Calculated properties

Compound  System  Method  Remark  Result
bare W(110)  reaction F* + SiMe3* → SiMe3F (ligand's removal by a reducing agent's fragment; following SiMe3F → SiMe3* + F*; the grafted Si is bonded to three W of the surface), 1.13 nm² cell  rev-vdW-DF2//r2SCAN+rVV10  not checked against measurements; other bonds change too  reverse activation barrier measured from the adsorbed final state 0.65 eV
an O vacancy near the interface of nitrided SiO2 on the polar faces of 4H-SiC  0.6 Å into the amorphous SiO2 from interface 2, the C face, (000-1), of 4H-SiC against nitrided SiO2, total charge 0, reaction: Si-C + H2 → Si-H + H-C  r2SCAN+rVV10  one path at one site in one model; may include a change elsewhere in the stack; not checked against measurements  activation energy for the reverse reaction, Ea,r 2.34 eV
clean β2(2×4)-reconstructed InAs(001)  reaction Si2H6(g) → SiH3* + SiH3* (dissociative adsorption; SiH3 goes to the In atom and SiH3 to the As atom) at a threefold atom at the trench's edge and the dimer atom that it bears (bare In and bare As), 2.96 nm² slab cell  RPBE//r2SCAN+rVV10  r2SCAN+rVV10 missed its lab check on barriers; the path's product lies well above the lowest  backward reaction barrier 0.77 eV
Si dangling bond back-bonded to three O atoms near the interface of SiO2 on Si0.75Ge0.25(110) strained to Si  4.3 Å into the amorphous SiO2 from interface 2, total charge 0, reaction: Si-H + NH3 → Si-NH2 + H2  RPBE  one path at one site in one model; an end point may not be fully relaxed; may include a change elsewhere in the stack; more than one step, with one saddle converged; the path dips below its end; not checked against measurements  activation energy for the reverse reaction, Ea,r 1.35 eV
bare bixbyite In2O3(111)  etch step *OH + *OH → *O + H2O(g) (H2O forming from OH and a neighbouring OH; once the site has reacted with 2 HCl), 1.78 nm² cell  RPBE//r2SCAN+rVV10  not checked against measurements; the initial surface may have a lower form; the product is barely a minimum  E(TS) − E(adsorbed products) 0.04 eV
Si(100)-(2×1), with one Cl on each dimer atom  etch step (*Si)2(*SiCl)SiCl + Cl(g) → (*Si)2SiCl2 + *SiCl• (Cl• breaking the Si-Si dimer bond; biaxially strained by -2%), 1.14 nm² cell  HSE06-D3(BJ)//r2SCAN+rVV10 with a CCSD(T) cluster correction  this method missed its lab check on barriers; a barrierless path may exist; semilocal DFT tends to lower or remove radicals' barriers; the saddle may be that of another motion  backward reaction barrier 1.20 eV
uncovered Rh(111) surface  reaction Cu(acac)2 → Cu(acac)* + acac* (dissociative adsorption), 0.99 nm² slab cell  rev-vdW-DF2//r2SCAN+rVV10  r2SCAN+rVV10 missed its lab check on barriers; a higher saddle may lie on the way; crowded by its periodic images; its electronic state is in doubt; r2SCAN+rVV10's magnetism here may be an artefact; the saddle covers only a later part of the step; the saddle covers only part of the step  backward reaction barrier 0.64 eV
Si(001) surface covered with SiO2  Si dangling bond (backed by three Si, a model of the Pb1 centre) near the interface, 0.6 Å into the Si from interface 2, total charge 0, reaction: Si-H + H2S → Si-SH + H2  HSE06  one path at one site in one model; not checked against measurements  activation energy for the reverse reaction, Ea,r 1.91 eV
Ta(110) with a terrace Cl coverage of 0.8 nm⁻²  etch step *TaCl2 + *Cl → TaCl3(g) (the Ta is an adatom, and takes Cl from the terrace), lateral cell area of 1.23 nm²  r2SCAN+rVV10  not checked against measurements; a higher saddle may lie on the way; a structure isn't fully relaxed; its electronic state is in doubt; the saddle may be that of another motion  reverse reaction barrier with the products still adsorbed 0.21 eV
uncovered Au(111) surface  reaction WF6 → WF5* + F* (dissociative adsorption), 1.16 nm² slab cell  RPBE//r2SCAN+rVV10  r2SCAN+rVV10 missed its lab check on barriers; a structure isn't fully relaxed  backward reaction barrier 0.10 eV
unpassivated hexagonal La2O3(0001)  etch step COF2(g) → COF (on 1 La and 1 O) + F (on 3 La), with the surface's La-O formed (COF2 breaking its C-F bond), periodic slab with a lateral area of 1.20 nm²  RPBE//r2SCAN+rVV10  not checked against measurements; the path starts from an adduct; the saddle covers only a later part of the step; the saddle covers only part of the step  ΔE‡_rev 0.77 eV
hydroxylated m-HfO2(001) (7.6 bridging OH nm⁻²)  reaction O-H* + O-SiH(NMe2)2* → (O)2SiH(NMe2)* + HNMe2 (later ligand exchange; following O-H* + SiH(NMe2)3 → O-SiH(NMe2)2* + HNMe2; the grafted Si is bonded to one O of the surface), periodic cell with a 1.06 nm² cross section  RPBE//r2SCAN+rVV10  r2SCAN+rVV10 missed its lab check on barriers; a higher saddle may lie on the way; a lower path may exist; the by-product is still bonded  E(TS) − E(adsorbed products) 0.04 eV